First-principles data

| compound | space group | functional | result |
|---|---|---|---|
| Sr₂CuAg₃ | Fmmm | r2SCAN | volume 25.6 Å^3/atom |
| Cs₂CoP₄O₁₂ | P2₁/c | r2SCAN+U | enthalpy of formation -2.41 eV/atom |